DFT results

calcium palladium antimonide (Ca2Pd3Sb4) (I4/mmm)
functional: r2SCAN
ε2^inter(0.5 eV): 68
ε2^inter(0.75 eV): 47
ε2^inter(1 eV): 36
ε2^inter(1.25 eV): 25
ε2^inter(1.5 eV): 20
ε2^inter(2 eV): 9.0

Hf4VIr3 (I4/mmm)
functional: r2SCAN
ε2^inter(3 eV): 15
ε2^inter(5 eV): 12

Sc4GeTe3 (I4/mmm)
functional: r2SCAN
ε2^inter(0.5 eV): 15
ε2^inter(0.75 eV): 11
ε2^inter(1 eV): 6.6
ε2^inter(1.25 eV): 7.0
ε2^inter(1.5 eV): 8.1
ε2^inter(2 eV): 9.4

Pd2CuAu2 (C2/m)
functional: r2SCAN
ε2^inter(0.5 eV): 61
ε2^inter(0.75 eV): 44
ε2^inter(1 eV): 36
ε2^inter(1.25 eV): 27
ε2^inter(1.5 eV): 22
ε2^inter(2 eV): 16